Crystal & Symmetry & Case & Theory & Remark & CBM effective mass [m0] \\
\hline
orthorhombic ordered Zn$_{0.75}$Hg$_{0.25}$S$_{0.75}$Te$_{0.125}$Se$_{0.125}$ & Imm2 & - & HSE06 & - & 0.15 \\
rhombohedral SnGeO$_3$ & R$\bar{3}$ & ε_[11$\bar{2}$0] = +2%, uniaxial & r2SCAN-L & doubtful & 0.91 \\
Sr3Sc2O6 & I4/mmm & - & mBJ & - & 1.94 \\
orthorhombic ordered Cd$_{0.2}$Zn$_{0.8}$S$_{0.4}$Se$_{0.6}$ & Imm2 & -3% (100) biaxial strain, out-of-plane dimension fixed & PBEsol+D3(BJ) & - & 0.14 \\